Computed values

HSE06 gives Y4Al3GaO12 (space group P-1) a volume of 10.3 Å^3/atom.
MACE-MPA-0 (machine-learned potential) gives Ca2CoNiO2 (space group I-42m) a volume of 16.0 Å^3/atom.
HSE06 gives CaAg₄Bi (space group F4̄3m) a volume of 21.9 Å^3/atom.
PBEsol predicts that WCu4 (space group C2/m) has a volume of 12.5 Å^3/atom.
PBEsol predicts that Mo₂Rh₁₂SnGe (space group I4/mmm) has a volume of 14.1 Å^3/atom.
MACE-MPA-0 (machine-learned potential) gives ScURe₄ (space group P6₃mc) a volume of 17.9 Å^3/atom.
HSE06 gives Sr₂CaGa₂P₄ (space group P1) a volume of 24.1 Å^3/atom.
PBEsol gives Mo₅RhAl₂ (space group P4̄m2) a volume of 14.7 Å^3/atom.